Computed values

amorphous InGaZnO4 of low density (5.24 g/cm³), Zn atom (bonded to 4 O and 1 H; to 5 O without the defect; 2.02 Å from the defect) at an O vacancy holding two H (charge +2; as one H on metal and a hydroxyl; the missing O was bonded to 2 In and 2 Zn; nearest metals Zn at 1.9 Å, Zn at 2.0 Å, In at 2.3 Å, In at 2.7 Å and Ga at 3.5 Å)
functional: HSE06 on r²SCAN geometries
remark: such values missed their lab check; a learned potential made the glass
zinc-67 quadrupolar coupling C_Q: 39.8 MHz